Calculated properties

Compound, Symmetry, System, Theory, Remark, Result
the gas-phase reaction La(NEtMe)3 + H2O → La(NEtMe)2(OH) + HNEtMe, -, -, ωB97M(2)//PBE0-D3(BJ), not checked against measurements, enthalpy of reaction at 298 K -75.5 kJ/mol
monoclinic zirconium dioxide, "P2_1/c, No. 14", "Cl(O)–v(Zr) center, charge -3, on the O site with 3 Zr at 2.05 to 2.16 Å, atom: O with 2 Zr at 1.92 to 2.00 Å, 2.2 Å from the defect", r2SCAN meta-GGA, -, QTAIM atomic charge of O in the ground state -1.20 e; Δq_Bader(O) relative to the pristine bulk 0.10 e
cubic tantalum monocarbide (TaC), "Fm-3m, No. 225", "randomly placed Cl atoms on C sites, 12.0 defects per 100 lattice sites, i.e. 24% of the C sublattice", r2SCAN on PBEsol geometries, "the lattice partly rebuilt itself on relaxing; a cell changed shape, which a film might not allow; not fully relaxed", approximate relative contribution of tantalum to the PDOS at EF 90 %; approximate relative contribution of carbon to the PDOS at EF 8 %; approximate relative contribution of chlorine to the PDOS at EF 3 %
aqueous equilibrium [NbO(OH)4(H2O)]⁻ + C2H5NO2 ⇌ [NbO(C2H4NO2)(OH)3]⁻ + 2 H2O, -, "ligand, in any protonation state: glycinate", r2SCAN-D4/SMD//B3LYP-D4 with 12 explicit outer waters, "not checked against measurements, and ωB97M-V/SMD's mean absolute error on binding constants is 1.8 log units", base-10 logarithm of the equilibrium constant at 25 °C 1.1
clean Ru(0001), -, "surface Ru atom (bonded to 9 Ru, and to N and Mo of the adsorbate; 0.2 Å above the adsorbate-free surface's top heavy atom; one of 3 alike) beside intact adsorbed Mo(NMe2)4, surface coverage 0.99 nm⁻²", r2SCAN+rVV10, -, shortest Ru-Ru bond distance 2.65 angstrom; d_max(Ru–Ru) 2.86 angstrom; surface–adsorbate Ru–N bond length 2.13 angstrom; surface–adsorbate Ru–Mo bond length 2.58 angstrom
rutile stannic oxide, -, "N(O), charge +2, spin 1/2, about C1 symmetry, nucleus: Sn with 6 O at 2.01 to 2.20 Å, 2.93 Å from the atom with the most spin", HSE06 hybrid DFT, this charge is never the stable one; the isotropic part lacks core polarization, smallest-magnitude ¹¹⁹Sn A-tensor principal component -173 MHz; ¹¹⁹Sn HFC tensor principal value (second largest in magnitude) -174 MHz; principal ¹¹⁹Sn hyperfine coupling constant of largest magnitude -227 MHz
Al(CH3CH(CH2)CH3)2(CH3) adsorbed on Al-terminated Al3Ta(110), -, -, optB88-vdW//rev-vdW-DF2, the same calculation in rev-vdW-DF2 missed its lab check; a bond is so stretched that an adsorbate may be little more than its pieces, "energy of adsorption (negative = exothermic) -1.52 eV; energy of formation from Al(s), CH4(g) and H2(g) 4.16 eV"
cubic platinum dialuminide (PtAl2), "Fm-3m, No. 225", Pt(i), LAK + defect scattering theory, not checked against measurements; spin-orbit coupling would change it, residual resistivity per atomic percent in the dilute limit 4.44 μΩ cm per at.%
Mo, Im-3m, "Ti-H pair (Ti on Mo's site and interstitial H), 108-site supercell, 1.83 Å apart, sharing 2 host neighbours, H beside 3 Mo", PBEsol on rescaled r2SCAN geometries, not checked against measurements, binding energy Eb (positive values indicate an attractive interaction) 0.224 eV
NH3-promoted aqueous-phase hydrolysis of the In-P linkage in the In(OH)2(H2O)-PH2 cluster representing InP, -, hydrolysis in 1 M etchant with 3 extra explicit solvent waters, LC-ωPBE-D3(BJ)/SMD//B3LYP-D4, "this method missed its lab check; in ωB97M-V/SMD it lies below a neighboring minimum, so is no barrier from that side; includes the metal's uptake of water; the metal may hold too few waters", Gibbs energy of the In–P cleavage transition state (TS2) at 25 °C measured from the reactants at infinite separation 17.2 kJ/mol
pristine MgO (100) facet, -, "intact adsorbed SiMe3(NMe2), surface coverage 0.71 nm⁻²", r2SCAN on r2SCAN+rVV10 geometries, -, adsorbate-induced vacuum level shift relative to the adsorbate-free surface -0.43 eV
reaction [Zn(H2O)6]²⁺ + C2H4NO2⁻ ⇌ [Zn(C2H4NO2)(H2O)4]⁺ + 2 H2O in aqueous solution, -, "ligand, in any protonation state: acetohydroxamate", PBE0-D3(BJ)/SMD//B3LYP-D4 with no outer waters, the same calculation in ωB97M-V/SMD missed its lab check; the method's mean absolute error on like measurements is 8.8 log units, log stability constant (log₁₀ K) at 25 °C 16.1